Calculated properties

crystal & space group & case & theory & remark & surface energy [J m⁻²] \\
\hline
(110)-oriented Ba₂Zn surface & I4/mmm & d_slab = 14.3 Å & vdW-DF3-opt1 & doubtful: it includes the strain energy of another functional's geometry & 0.5 \\
(112̄0)-oriented LaYBiTe surface & R3m & d_slab = 6.7 Å & DFT-HSE06 & doubtful: it includes the strain energy of another functional's geometry & 0.9 \\
(112̄0)-oriented AgAuPdSn surface & P3m1 & d_slab = 6.2 Å & DFT-PBEsol & - & 0.8 \\
(110)-oriented Rb₂PdF₃Br surface & Amm2 & d_slab = 7.2 Å & DFT-PBEsol & doubtful: the cells may differ in a second way, such as a distortion that only some of them made, so their differences needn't come from the stated change & 0.2 \\
(100)-oriented Au₂PdSn surface & I4̄m2 & d_slab = 8.2 Å & DFT (LDA) & doubtful: it includes the strain energy of another functional's geometry & 1.2 \\
(101̄0)-oriented YAuSi surface & P6̄2m & d_slab = 12.0 Å & DFT-r2SCAN & - & 1.6 \\
Ta10Nb3 & P-1 & (010) surface, 10.8 Å film & PET-OMat-S (machine-learned potential) & - & 2.5 \\
(100)-oriented Cd₂ZnSeTe₂ surface & Cmc2₁ & d_slab = 6.6 Å & PET-OMAD-S (machine-learned potential) & - & 0.3 \\
(010)-oriented VRh₅ surface & Cmmm & d_slab = 22.5 Å & DFT-r2SCAN & - & 2.3 \\
In5NP3As & Cm & (010) surface, 8.1 Å film & DFT-r2SCAN & - & 0.6 \\
(112̄0)-oriented Nb₂GaC surface & R3̄m & d_slab = 6.2 Å & r²SCAN+D3(BJ)-ATM & doubtful: it includes the strain energy of another functional's geometry & 2.6 \\
(110)-oriented Y₂CuO₄ surface & Cmce & d_slab = 7.4 Å & DFT-HSE06 & doubtful: it includes the strain energy of another functional's geometry & 1.6 \\